Task: estimate the LAK on r2SCAN geometries result for a Zn atom (bonded to 4 O; 3.85 Å from the defect) at interstitial H (charge -1; as H on metal; nearest metals Ga at 1.7 Å, Ga at 1.8 Å, Ga at 2.5 Å, In at 2.8 Å and Ga at 3.2 Å) in a-InGaZnO4 (cooling rate 270 K/ps) (remark: such values missed their lab check; a learned potential made the glass; usually not the lowest form at this charge; includes a lasting rearrangement of the glass).
Answer: nuclear quadrupole coupling constant C_Q of ⁶⁷Zn -32.6 MHz

Task: estimate the LAK on r2SCAN geometries result for a Zn atom (bonded to 4 O; 3.56 Å from the defect) at an O vacancy holding one H (charge +1; as H on metal; the missing O was bonded to 4 Zn; nearest metals Zn at 1.7 Å, Zn at 2.1 Å, Zn at 2.7 Å, Zn at 2.7 Å and Ga at 3.2 Å) in amorphous GaZnO_x (Ga/Zn = 1/5) (remark: such values missed their lab check; a learned potential made the glass).
Answer: nuclear quadrupole coupling constant C_Q of ⁶⁷Zn 18.5 MHz

Task: estimate the HSE06 on r2SCAN geometries result for a Zn atom (bonded to 4 O at 1.91 to 1.97 Å) in amorphous phase of In-Ga-Zn-O with 5:1:6 cation stoichiometry (quenched structure 2, no defects) (remark: such values missed their lab check; a learned potential made the glass).
Answer: nuclear quadrupole coupling constant C_Q of ⁶⁷Zn -17.2 MHz

Q: What does LAK on r2SCAN geometries give for a Zn atom (bonded to 4 O; 3.19 Å from the defect) at interstitial H (charge -1; as H on metal; nearest metals Zn at 1.7 Å, In at 1.9 Å, Zn at 2.3 Å, Zn at 2.9 Å and Ga at 3.1 Å) in amorphous phase of In-Ga-Zn-O with 1:1:2 cation stoichiometry (remark: such values missed their lab check; a learned potential made the glass; usually not the lowest form at this charge; includes a lasting rearrangement of the glass)?
A: The nuclear quadrupole coupling constant C_Q of ⁶⁷Zn is 26.1 MHz.

Task: estimate the r2SCAN result for a Zn atom (bonded to 4 O; 2.82 Å from the defect) at an O vacancy (charge +2; the missing O was bonded to 3 In and 1 Ga; nearest metals Ga at 2.1 Å, In at 2.5 Å, In at 2.5 Å, In at 2.6 Å and Zn at 2.8 Å) in amorphous phase of In-Ga-Zn-O with 4:1:1 cation stoichiometry (remark: such values missed their lab check; a learned potential made the glass).
Answer: nuclear quadrupole coupling constant C_Q of ⁶⁷Zn 28.8 MHz and quadrupolar asymmetry parameter ηQ 0.60

Task: estimate the HSE06 on r2SCAN geometries result for a Zn atom (bonded to 4 O; 2.93 Å from the defect) at interstitial H (charge -1; as H on metal; nearest metals In at 1.8 Å, Zn at 2.2 Å, Zn at 2.9 Å, Zn at 2.9 Å and Ga at 3.1 Å) in amorphous phase of In-Ga-Zn-O with 1:3:2 cation stoichiometry (remark: such values missed their lab check; a learned potential made the glass; usually not the lowest form at this charge; includes a lasting rearrangement of the glass).
Answer: nuclear quadrupole coupling constant C_Q of ⁶⁷Zn 19.2 MHz

Task: estimate the r2SCAN result for a Zn atom (bonded to 5 O; 3.12 Å from the defect) at interstitial H (charge -1; as a hydroxyl; nearest metals In at 2.7 Å, In at 2.8 Å, In at 2.9 Å, In at 3.0 Å and Zn at 3.1 Å) in amorphous In-Ga-Zn oxide (In:Ga:Zn = 3:1:1) (remark: such values missed their lab check; a learned potential made the glass; metals trap two of the electrons, and in HSE06 such forms are almost never as stable as charge +1; includes a lasting rearrangement of the glass).
Answer: nuclear quadrupole coupling constant C_Q of ⁶⁷Zn 18.1 MHz and quadrupolar asymmetry parameter ηQ 0.62

Task: estimate the r2SCAN result for a Zn atom (bonded to 4 O; 2.28 Å from the defect) at interstitial H (charge +1; as a hydroxyl; nearest metals Ga at 2.3 Å, Zn at 2.3 Å, Ga at 2.4 Å, Ga at 2.6 Å and Zn at 2.8 Å) in amorphous GaZnO_x (Ga/Zn = 1/1) (remark: such values missed their lab check; a learned potential made the glass; the sign means little, as η is near 1).
Answer: nuclear quadrupole coupling constant C_Q of ⁶⁷Zn 15.6 MHz and quadrupolar asymmetry parameter ηQ 0.96